Crystal  Symmetry  Method  Resistivity at 300 K [μΩ cm]  observed
Sc2SbTe  No. 123  DFT (r2SCAN)  27  -
hexagonal titanium diboride  -  DFT (r2SCAN)  7  resistivity 7 μΩ cm
TiTa2Mo5  I4/mmm  DFT (PBEsol)  6  -
NiIrMo2  No. 139  DFT (r2SCAN)  28  -